Computed values

Compound  System  Method  Remark  Result
α-Al2O3(0001) after hydroxylation, with 5.1 OH/nm² in terminal and 5.1 OH/nm² in bridging positions  surface O atom (bonded to 3 Al; accepting an H bond from N; 2.4 Å below the adsorbate-free surface's top heavy atom) beside reacted NH3 (turned into NH4 (with H from the slab, with no bond to the surface)), coverage 0.73 per nm²  r²SCAN ΔSCF on r²SCAN+rVV10 geometries  other products may be lower  O 1s BE (vs. E_vac of the adsorbate-free surface, one-point calibration to experiment) 536.06 eV; O 1s core-level shift with respect to the substrate line -0.46 eV; initial-state term of ΔEB(O 1s) relative to the substrate line -0.70 eV; final-state (screening) contribution to the O 1s binding energy shift from the substrate line 0.24 eV
bare monoclinic ZrO2(-111)  O atom (in C9H21O3Ti; bonded to C and Ti) of reacted Ti(OiPr)4 (split into C9H21O3Ti (on O and Zr) and C3H7O (on Zr)), coverage 0.56 per nm²  r²SCAN ΔSCF on r²SCAN+rVV10 geometries  its lab check passed, but had no case like this; other products may be lower  O 1s BE (vs. E_vac of the adsorbate-free surface, one-point calibration to experiment) 536.50 eV; O 1s core-level shift with respect to the substrate line 1.35 eV; initial-state term of ΔEB(O 1s) relative to the substrate line 0.81 eV; final-state (screening) contribution to the O 1s binding energy shift from the substrate line 0.54 eV
silanol-terminated α-quartz SiO2(0001) slab (geminal SiOH: 9.7 nm⁻²)  surface O atom (bonded to H, and to S of the adsorbate; accepting an H bond from O, donating an H bond to O; 0.7 Å above the adsorbate-free surface's top heavy atom) beside reacted atomic S (turned into HOS (with OH from the slab, on Si)), coverage 0.70 per nm²  PBEsol ΔSCF on r²SCAN+rVV10 geometries  its lab check passed, but had no case like this; other products may be lower  O 1s BE (vs. E_vac of the adsorbate-free surface, one-point calibration to experiment) 538.57 eV; O 1s core-level shift with respect to the substrate line 0.60 eV
(0001) face of hexagonal-phase La2O3 after hydroxylation, with OH at an areal density of 10.0 nm⁻²  surface O atom (bonded to 3 La, and to Zr of the adsorbate; 0.1 Å below the adsorbate-free surface's top heavy atom) beside the adsorbed product of the step O-H* + O-Zr(C5H5)(NMe2)2* → (O)2Zr(C5H5)(NMe2)* + HNMe2 (earlier: ZrCp(NMe2)3 binds at O-H and loses NMe2 as HNMe2), coverage 0.83 per nm²  r²SCAN ΔSCF on r²SCAN+rVV10 geometries  its lab check passed, but had no case like this; one of several forms of this termination; the surface is metastable, as it has a lower form; the product may have lower forms; a little less sure, as it converged slowly  O 1s BE (vs. E_vac of the adsorbate-free surface, one-point calibration to experiment) 532.65 eV